formula & case & theory & remark & reactive adsorption energy from the gas (negative if exothermic) [eV] \\
\hline
atomic N adsorbed on GaN(10-10), with one F on each top Ga and one H on each top N & coverage 1.01 per nm², reacted: NH (with H from the surface, on Ga and N) & ωB97M-V//r²SCAN+rVV10 & not checked against measurements; other products may be lower & -1.79 \\
SiH(NMe2)3 adsorbed on Ge(100)-(2×1), with one OH and one H on each dimer, and every OH on the same side of the row & coverage 0.78 per nm², reacted: SiC6H20N3O (with OH from the surface, unbound), 1 Si-H bond opened and 1 N-H bond formed & HSE06-D3//r²SCAN+rVV10 & not checked against measurements; other products may be lower & -1.54 \\
adsorbed ClF3 on a bare monoclinic HfO2 (001) surface & coverage 0.95 per nm², reacted: split into FCl (on O) and 2 × F (on Hf), 2 Cl-F bonds opened & ωB97M-V//r²SCAN+rVV10 & not checked against measurements; the surface is metastable, as it has a lower form & -5.47 \\
AsH3 on the clean bixbyite In2O3(111) surface & coverage 0.56 per nm², reacted: split into AsH2 (on O) and H (on O), 1 As-H bond opened & rev-vdW-DF2//r²SCAN+rVV10 & not checked against measurements; electrons probably enter the slab's conduction band, so it's sensitive to the cell and method; other products may be lower & -1.93 \\
H2 on the clean rutile SnO2(110) surface & coverage 0.78 per nm², reacted: split into H (on O) and H (on Sn), 1 H-H bond opened & RPBE-D3//r²SCAN+rVV10 & depends on the slab's thickness; other products may be lower & -0.94 \\
trisilylamine adsorbed on fluorinated rutile TiO2(110), with 5.2 terminal F and 5.2 bridging F per nm² & coverage 0.87 per nm², reacted: split into Si3NH7F2 (with F2 from the surface, unbound) and H2 (unbound), 2 Si-H bonds opened and 1 H-H bond formed & r²SCAN+rVV10 & not checked against measurements; electrons probably enter the slab's conduction band, so it's sensitive to the cell and method; depends on the slab's thickness; the surface is metastable, as it has a lower form; other products may be lower & -2.95 \\
InMe3 adsorbed on bare monoclinic WO3(001) & coverage 0.92 per nm², reacted: split into InC2H6 (on O) and CH3 (on O), 1 In-C bond opened & r²SCAN+rVV10 & not checked against measurements; electrons probably enter the slab's conduction band, so it's sensitive to the cell and method; other products may be lower & -2.29 \\
CF2 adsorbed on hydroxylated monoclinic ZrO2(001), with 7.5 bridging OH per nm² & coverage 0.93 per nm², reacted: split into CF (on O and Zr) and F (on Zr), 1 C-F bond opened & ωB97M-V//r²SCAN+rVV10 & not checked against measurements; other products may be lower & -2.83 \\
Ti(OiPr)4 adsorbed on bare TiN(111), ending in Ti & coverage 0.68 per nm², reacted: split into TiC12H27O4 (on Ti) and H (on Ti), 2 C-H bonds opened and 1 Ti-H bond formed & r²SCAN+rVV10 & this method missed its lab check; the slab's magnetism is unchecked; the slab's magnetism is probably much exaggerated; other products may be lower & -6.54 \\
acetic acid adsorbed on bare diamond(100), with symmetric dimers (2×1) & coverage 0.99 per nm², reacted: split into C2H3O2 (on C) and H (on C), 1 O-H bond opened & ωB97M-V//r²SCAN+rVV10 & the same calculation in r2SCAN+rVV10 missed its lab check; other products may be lower & -4.70 \\
acetic acid adsorbed on bare α-Al2O3(1-102) & coverage 0.82 per nm², reacted: split into C2H3O2 (on Al) and H (on O), 1 O-H bond opened & r²SCAN+rVV10 & other products may be lower & -3.14 \\
ZnEt2 adsorbed on bare RuO2(110) & coverage 0.85 per nm², reacted: split into ZnC2H5 (on O) and C2H5 (on O), 1 Zn-C bond opened & vdW-DF2 & the same calculation in r2SCAN+rVV10 missed its lab check; other products may be lower & -2.76 \\
Ta(NtBu)(NEt2)3 adsorbed on Si(100)-(2×1), with one F on each dimer atom & coverage 0.42 per nm², reacted: TaC16H39N4F (with F from the surface, on Si) & ωB97M-V//r²SCAN+rVV10 & not checked against measurements; other products may be lower & -1.67 \\
SiH2I2 adsorbed on bare Ti(0001) & coverage 0.84 per nm², reacted: split into SiH (on Ti), H (on Ti) and 2 × I (on Ti), 1 Si-H and 2 I-Si bonds opened & rev-vdW-DF2 & the same calculation in r2SCAN+rVV10 missed its lab check; the program warned about an electronic state & -6.86 \\
InMe3 adsorbed on GaAs(110), with one OH on each top Ga and one H on each top As & coverage 0.74 per nm², reacted: split into InC2H8O (with H2O from the surface, unbound) and CH3 (on Ga), 1 In-C bond opened & RPBE-D3//r²SCAN+rVV10 & not checked against measurements; the surface is metastable, as it has a lower form; other products may be lower & -1.55 \\
SiHCl3/InP(110) adsorption system with a bare substrate & coverage 0.68 per nm², reacted: split into SiHCl2 (on P) and Cl (on In), 1 Si-Cl bond opened & ωB97M-V//r²SCAN+rVV10 & the same calculation in r2SCAN+rVV10 missed its lab check; other products may be lower & -1.53 \\
iPrOH adsorbed on bare β-Si3N4(0001) & coverage 0.67 per nm², reacted: split into C3H7O (on Si) and H (on N), 1 O-H bond opened & rev-vdW-DF2//r²SCAN+rVV10 & not checked against measurements; the surface is metastable, as it has a lower form; other products may be lower & -3.72 \\
SiH3(NMe2) adsorbed on zinc-blende ZnS(110), with one H2S for each top Zn, a third of them split into SH and H & coverage 0.82 per nm², reacted: SiC2H10N (with H from the surface, unbound) & HSE06-D3//r²SCAN+rVV10 & not checked against measurements; the surface is metastable, as it has a lower form; other products may be lower & -0.93 \\
HCOOH on the unpassivated (10-10) face of wurtzite ZnO & coverage 0.75 per nm², reacted: split into CHO2 (on Zn) and H (on O), 1 O-H bond opened & HSE06-D3//r²SCAN+rVV10 & other products may be lower & -2.33 \\
ClF3 adsorbed on bare Pt(111) & coverage 0.94 per nm², reacted: split into FCl (on Pt) and 2 × F (on Pt), 2 Cl-F bonds opened & rev-vdW-DF2 & the same calculation in r2SCAN+rVV10 missed its lab check; other products may be lower & -3.00 \\